Computed values

r2SCAN run on tetragonal SrPd2As2 [P4/mmm] finished: ρ_calc = 7.39 g/cm³, energy relative to competing phases = 18 meV per atom, cohesive energy per atom = 3.97 eV per atom, DOS(EF) = 0.26 per eV per atom